Simulation summary

## monoclinic MgMnBi$_2$S$_4$Cl$_2$ (C2/m)
r2SCAN results
remark: not the ground state
hole mass (harmonic mean over directions): 0.858 m_e
largest spin moment on one atom: 4.447 μB

## monoclinic Co$_4$Ni(0 0 1) surface (C2/m), 10.5 Å film
MEAM (force field) results
surface energy: 2.07 J/m2

## hexagonal V$_5$P$_3$ (P6$_3$/mcm)
r2SCAN-L results
density of states within about 0.4 eV of the Fermi level: 0.882 states/eV per atom

## trigonal TbAl$_2$Si$_2$(11-20) surface (P-3m1), 4.2 Å film
PBEsol results
work function: 4.00 eV

## tetragonal Zn$_3$Al (I4/mmm)
r2SCAN results
lattice constant a: 3.893 Å
lattice constant c: 7.845 Å

## monoclinic MgBiS$_2$Br (C2/m)
GLLB-SC results
calculated band gap: 3.75 eV

## cubic YZr$_3$N$_4$ (Pm-3m), $\mathrm{Hf_{Zr}}$, 1 in 12
r2SCAN results
density of states within about 0.4 eV of the Fermi level: 0.282 states/eV per atom

## YZrP2 (R-3m), neutral P interstitial, 28-atom cell, from the pure elements
HSE06 results
remark: doubtful: it includes the strain energy of another functional's geometry
defect formation energy: 3.49 eV